Calculated properties

We ran r2SCAN+rVV10 on Bi12CaSr3 [No. 6] and found that its compression modulus is 35 GPa.